When the B_Al-Zr_Al associate in wurtzite aluminum nitride (charge -1, spin 1, about Cs symmetry, nucleus: Al with 4 N at 1.83 to 1.92 Å, 3.45 Å from the atom with the most spin, mean of 2 alike) is calculated with hybrid DFT (HSE06) (remark: sensitive to the k-mesh), the quadrupole coupling eQVzz/h of ²⁷Al is -6.00 MHz, the field-gradient asymmetry η is 0.57, the net spin on the atom (in its Voronoi cell) is 0.014 electrons, the net s spin on the atom (in its PAW sphere) is 0.002 electrons, the net p spin on the atom (in its PAW sphere) is 0.004 electrons and the net d spin on the atom (in its PAW sphere) is 0.002 electrons.